crystal	space group	case	method	remark	result	experimental value
orthorhombic dicalcium ruthenate(010)	Pbca	top layer O, then Ca	DFT (r2SCAN)	-	surface relaxation Δz of the outer O atoms (relative to the slab center, outward positive) -0.06 Å	-
zircon-type hafnium(IV) silicate	-	complex of titanium on the hafnium site and a hafnium-site vacancy	hybrid DFT (HSE06)	Ti_Hf–v_Hf(-5) may not be converged; v_Hf(-4) may not be converged	complex binding energy for (Ti_Hf–V_Hf)[5-] from Ti_Hf[-] + V_Hf[4-] (positive = bound) -1.20 eV	-
rhombohedral Sc3InS6	R3	indium-site vacancy	r2SCAN with HSE06 band edges	further charges may be stable	(3+/+) level relative to the valence band maximum 0.39 eV; (3+/+) level's depth below the conduction band minimum 2.02 eV; (+/3-) level relative to the valence band maximum 0.92 eV; (+/3-) level's depth below the conduction band minimum 1.49 eV	-
cubic gallium monoarsenide	-	complex of boron on the gallium site and sulfur on the arsenic site	DFT (r2SCAN)	-	lowest obtained energy ΔE_min at 4.7 Å defect spacing and charge +1, measured from the closest-pair configuration -0.36 eV	-
tetragonal hafnium silicon telluride(001)	P4/nmm	top layer Te, then Hf	r2SCAN+rVV10	-	electron work function 4.8 eV	-
monoclinic Sr2FeTaO6(10-1)	P2_1/c	top layer 2 O, then O	r2SCAN+U	-	sphere-integrated magnetisation of the outermost iron atoms 3.66 μ_B	-
tetragonal AgBiCr2O8	I-4	electron self-trapping	DFT (r2SCAN)	By its imaginary polar vibration the perfect crystal would distort at 0 K, and these numbers are for the undistorted form	energy gain upon self-trapping 0.32 eV; trap level below the conduction band edge 0.88 eV; lattice distortion energy 0.56 eV; migration barrier 0.12 eV	-
hexagonal Zr2InN(0001)	P6_3/mmc	top layer Zr, then N	DFT (r2SCAN)	-	electron work function 4.5 eV	-
tetragonal Mn5SiB2	I4/mcm	dilute oxygen on the boron site	DFT (r2SCAN)	-	E_sol at the solubility limit 3.56 eV; ΔV 7.0 Å³ per solute atom	-
Mg2BrCl3	R-3m	interstitial Cl, in the growth that favours it most	r2SCAN+rVV10 with HSE06 band edges	-	defect formation energy at mid-gap 3.11 eV	-
tetragonal Y4Si2O7S3	I4_1/amd	nitrogen on the oxygen site, atomic position 8e: 0, 0.25, 0.15	hybrid DFT (HSE06)	-	(+/-) level relative to the valence band maximum 0.99 eV; (+/-) level's depth below the conduction band minimum 2.54 eV	-
hexagonal Ca3Ge4	P6_3/m	antimony on the germanium site, Wyckoff 12i, x = 0.09, y = 0.35, z = 0.1, growth conditions giving the defect its lowest formation energy	r2SCAN with HSE06 band edges	-	charge-state +1 formation energy (EF at the VB maximum) 0.28 eV; charge-state 0 formation energy (EF at the VB maximum) 0.97 eV	-
orthorhombic Ca2TiO4	Pnma	niobium on the titanium site	hybrid DFT (HSE06)	-	(+/0) level relative to the valence band maximum 4.71 eV; (+/0) level's depth below the conduction band minimum 1.12 eV; (0/-) level relative to the valence band maximum 5.77 eV; (0/-) level's depth below the conduction band minimum 0.06 eV	-
rhombohedral cadmium monosulfide(10-14)	R3m	top layer Cd, then S, from the bulk band edges	r2SCAN+rVV10	-	IP 6.6 eV	CdS (phase not stated): ionisation energy 7.26 eV (photothreshold)
DyCrO4	I41/amd	(101) surface, ending in Dy over O	DFT (r2SCAN)	4f moments left out	sphere-integrated magnetisation of the outermost chromium atoms 0.83 μ_B	-
Cr4AlB6 MAB phase	-	neutral chromium-site vacancy, Cr-rich chemical potentials, position 4i, (x, y, z) = (0, 0.31, 0)	DFT (r2SCAN)	-	defect formation energy 1.7 eV	-
tetragonal BaZnAsF	P4/nmm	arsenic on the fluorine site, Δμ at the growth limit of lowest defect ΔHf	r2SCAN with HSE06 band edges	-	defect formation energy at mid-gap 3.20 eV	-
AgCr2Te4	Fd-3m	(110) surface, ending in half a plane of Cr over Te	r2SCAN+rVV10	-	sphere-integrated magnetisation of the outermost chromium atoms 3.49 μ_B	-
hexagonal EuCdSn(10-10)	P6_3mc	top layer a half-occupied layer of Eu, then CdSn	DFT (r2SCAN)	-	electron work function 2.4 eV	-
Ti0.25V0.75Au4	I4/m	random alloy	DFT (r2SCAN)	-	mean abs. μ_spin in Ti spheres 0.18 μ_B; mean abs. μ_spin in V spheres 2.32 μ_B	-
monoclinic AgVTeO5(011)	P2_1/c	top layer AgO, then Te and O	DFT (r2SCAN)	-	surface energy per unit area 0.5 J/m^2	-
monoclinic Cu2ZnSiSe2S2	C2	fluorine on the sulfur site	r2SCAN with HSE06 band edges	-	(+/-) level relative to the valence band maximum 1.45 eV; (+/-) level's depth below the conduction band minimum 0.61 eV	-
theta-aluminum(III) oxide	-	complex of nitrogen on the oxygen site and hydrogen at an interstitial site	DFT (r2SCAN)	-	complex binding energy for (N_O–H_i)[2+] from N_O[+] + H_i[+] (positive = bound) -0.30 eV; complex binding energy for (N_O–H_i)[0] from N_O[-] + H_i[+] (positive = bound) 2.19 eV; complex binding energy for (N_O–H_i)[2-] from N_O[-] + H_i[-] (positive = bound) -0.79 eV	-
SrCaCu2As2	P-3m1	(0001) surface, ending in half a plane of Sr over CuAs, from the bulk band edges	hybrid DFT (HSE06)	The ionisation energy lies outside the usual range, so it may be wrong	IP 1.7 eV	-
hexagonal Y10NiAl3(10-10)	P6_3/mmc	top layer 2 Y, then Y and, on the other side, top layer Y, then 2 Al	DFT (r2SCAN)	-	mean specific surface energy 1.13 J/m^2; mean tensile surface stress averaged over in-plane directions 1.3 N/m	-
beta-gallium sesquioxide	C2/m	complex of chlorine on the oxygen site and sulfur on the oxygen site	hybrid DFT (HSE06)	-	magnetic moment (q = +3) 0 μ_B; magnetic moment (q = +1) 0 μ_B	-
rutile magnesium difluoride	P4_2/mnm	aluminum on the magnesium site, Δμ at the growth limit of lowest defect ΔHf	r2SCAN with HSE06 band edges	further charges may be stable	charge-state +1 formation energy (EF at the VB maximum) -6.17 eV; charge-state -1 formation energy (EF at the VB maximum) 12.31 eV	-
triclinic Ca4HfN4(01-1)	P-1	top layer Ca, then N, from the bulk band edges	hybrid DFT (HSE06)	-	CBM depth below vacuum 0.6 eV	-
triclinic UTe4Br5(010)	P-1	top layer Br, then Br and Te	r2SCAN+rVV10	-	surface energy per unit area 0.2 J/m^2	-
MgSixGe1−xP2 (x = 0.125)	I-42d	random substitutional alloy	DFT (r2SCAN)	-	ΔH_mix 0.4 meV/atom; regular solution parameter Ω 0.013 eV per shared site; D_calc 2.91 g cm⁻³; departure of the cell volume from Vegard's law (positive if larger) 0.0 %	-
cubic dimagnesium silicide(111)	Fm-3m	top layer Mg, then Si, from the bulk band edges	DFT (r2SCAN)	-	CBM depth below vacuum 2.8 eV	-
Zr3Ga2	P4/mbm	(100) surface, ending in half a plane of Zr over Ga	DFT (r2SCAN)	-	surface energy per unit area 1.9 J/m^2	-